First-principles data

Calculations on one impact of a neutral 50 eV Ar atom on fluorinated monoclinic HfO2(-111), with 18.3 F per nm², after 4.6 exchanges per nm² of O for 2 F (incident along the normal, aimed at a point 0.1 Å from the highest Hf atom, on a line that passes 1.35 Å from F 1.2 Å above the top and 1.67 Å from F 1.0 Å above the top, slab at 0 K) with r2SCAN molecular dynamics (remark: one trajectory, not a mean) yield a maximum depth d_max of Ar below the topmost host atom (negative above it) of -1.37 Å, a closest approach d_min of the incident particle to any F atom of 1.69 Å, a closest approach d_min of the incident particle to any Hf atom of 1.44 Å, a maximum O recoil energy in the slab of 0.51 eV, a maximum Hf recoil energy in the slab of 17.19 eV and a maximum F recoil energy in the slab of 6.82 eV. With r2SCAN molecular dynamics, we obtain for one impact of a neutral 25 eV Ar atom on Si(111):H (1 H on each outermost Si) (incident along the normal, aimed at a point 0.1 Å from the highest Si atom, on a line that passes 0.10 Å from H 1.5 Å above the top and 0.10 Å from Si at the top, slab at 0 K) (remark: one trajectory, not a mean) a maximum depth d_max of Ar below the topmost host atom (negative above it) of 0.03 Å, a closest approach d_min of the incident particle to any H atom of 1.27 Å, a closest approach d_min of the incident particle to any Si atom of 1.97 Å, a maximum Si recoil energy in the slab of 6.61 eV and a maximum H recoil energy in the slab of 7.01 eV.